Crystal & System & Theory & Remark & Hirshfeld spin population on the 2-butyne ligand & Hirshfeld spin on the bound CO \\
\hline
gaseous MnCp(C2Me2)(CO)⁺ & doublet, cation of: (2-butyne)(carbonyl)(cyclopentadienyl)manganese & ωB97X-D3(BJ) & a ground state's spin is unsure & -0.04 & -0.02 \\